PET-OMat-S (machine-learned potential) gives a (001)-oriented surface of Pd₈AuIn₂ in No. 71 (18.0 Å film) a surface energy of 1.30 J/m2.
DFT-LDA gives the (10-10) surface of Y3CuAl5 in P-62m (6.0 Å film) (remark: doubtful: it includes the strain energy of another functional's geometry) a surface energy of 1.61 J/m2.
HSE06 hybrid DFT gives the (101) surface of Ru4NiAl5 in P4/mmm (11.7 Å film) (remark: doubtful: it includes the strain energy of another functional's geometry) a surface energy of 2.63 J/m2.
DFT-LDA gives a (101)-oriented surface of AgCu₅Zn₄ in No. 123 (8.6 Å film) (remark: doubtful: it includes the strain energy of another functional's geometry) a surface energy of 1.74 J/m2.
rigid-ion Morse (force field) predicts that a (112̄0)-oriented surface of CaSnO₃ in No. 148 (5.5 Å film) has a surface energy of 1.58 J/m2.
vdW-DF3-opt1 gives a (100)-oriented surface of BaMg₂PtAu in No. 107 (8.7 Å film) (remark: doubtful: it includes the strain energy of another functional's geometry) a surface energy of 0.95 J/m2.
MACE-MPA-0 (machine-learned potential) gives a (101̄0)-oriented surface of Sc₃Pd₂Zn₃ in No. 189 (6.0 Å film) a surface energy of 1.31 J/m2.
vdW-DF2 predicts that a (001)-oriented surface of Au₅Zn₂ in No. 15 (3.7 Å film) (remark: doubtful: it includes the strain energy of another functional's geometry) has a surface energy of 0.80 J/m2.
HISS predicts that a (001)-oriented surface of HfZr₅In₆ in No. 71 (19.8 Å film) (remark: doubtful: it includes the strain energy of another functional's geometry) has a surface energy of 1.43 J/m2.
r2SCAN+rVV10 predicts that a (110)-oriented surface of Sr₄Mg₃Ag in No. 123 (5.7 Å film) has a surface energy of 0.56 J/m2.
r2SCAN meta-GGA gives the (110) surface of RhAsS in P213 (4.1 Å film) a surface energy of 1.47 J/m2.
r2SCAN+SOC gives a (101)-oriented surface of Nb₄GaGe in No. 124 (6.0 Å film) (remark: doubtful: it includes the strain energy of another functional's geometry) a surface energy of 2.24 J/m2.
r2SCAN meta-GGA gives a (112̄0)-oriented surface of BaIrRhCu in No. 160 (4.3 Å film) a surface energy of 1.41 J/m2.
r2SCAN meta-GGA predicts that a (112̄0)-oriented surface of NiCu₃Al in No. 160 (6.5 Å film) (remark: doubtful: it includes the strain energy of another functional's geometry) has a surface energy of 1.57 J/m2.
DFT (PBEsol) gives the (11-20) surface of MgCd2ZnSe4 in P3m1 (4.2 Å film) a surface energy of 0.30 J/m2.
HSE06 hybrid DFT predicts that a (112̄0)-oriented surface of AlB2-type BaGa₂ in No. 191 (13.1 Å film) (remark: doubtful: it includes the strain energy of another functional's geometry) has a surface energy of 0.88 J/m2.
MACE-MPA-0 (machine-learned potential) gives a (100)-oriented surface of YCoSn in No. 62 (14.4 Å film) a surface energy of 1.36 J/m2.
DFT-LDA gives the (010) surface of NaO3 in Imm2 (13.5 Å film) (remark: doubtful: it includes the strain energy of another functional's geometry) a surface energy of 0.69 J/m2.
DFT (PBEsol) predicts that a (101̄0)-oriented surface of epsilon-In₂S₃ (5.7 Å film) has a surface energy of 0.38 J/m2.
MACE-MPA-0 (machine-learned potential) gives a (110)-oriented surface of ordered Hf₀.₂Ti₀.₈N in No. 139 (4.3 Å film) a surface energy of 1.41 J/m2.
r2SCAN+D4+SOC predicts that a (010)-oriented surface of Cd₂ZnS₂Te in No. 44 (8.4 Å film) (remark: doubtful: it includes the strain energy of another functional's geometry) has a surface energy of 0.47 J/m2.
r2SCAN meta-GGA gives a (001)-oriented surface of Hf₂TiO₆ in No. 136 (9.4 Å film) a surface energy of 2.02 J/m2.
HSE06 hybrid DFT predicts that a (100)-oriented surface of BaInAs in No. 62 (7.8 Å film) (remark: doubtful: it includes the strain energy of another functional's geometry) has a surface energy of 0.72 J/m2.
r2SCAN meta-GGA predicts that a (001)-oriented surface of LuBiO₄ in No. 14 (7.6 Å film) has a surface energy of 1.26 J/m2.
DFT-LDA predicts that a (100)-oriented surface of Sr₂Pd₂Ag in No. 127 (14.8 Å film) (remark: doubtful: it includes the strain energy of another functional's geometry) has a surface energy of 0.91 J/m2.
PET-OMAD-S (machine-learned potential) gives a (0001)-oriented surface of hexagonal K₃Bi in No. 194 (10.9 Å film) a surface energy of 0.17 J/m2.
r2SCAN meta-GGA gives a (100)-oriented surface of ordered AlP₀.₅As₀.₅ in No. 31 (3.9 Å film) a surface energy of 0.73 J/m2.
r2SCAN meta-GGA gives the (010) surface of BaScAuS3 in P21/m (9.8 Å film) a surface energy of 0.47 J/m2.
MACE-MPA-0 (machine-learned potential) gives the (110) surface of HfTiCu in P4/nmm (10.8 Å film) a surface energy of 1.68 J/m2.
SevenNet-0 (machine-learned potential) gives the (001) surface of MnGaGe in I4/mmm (17.2 Å film) a surface energy of 0.39 J/m2.
HISS gives the (11-20) surface of CoNiW2P4 in P-3m1 (8.2 Å film) (remark: doubtful: it includes the strain energy of another functional's geometry) a surface energy of 2.67 J/m2.
r2SCAN meta-GGA gives a (100)-oriented surface of NbPtPd₄ in No. 65 (7.8 Å film) a surface energy of 2.02 J/m2.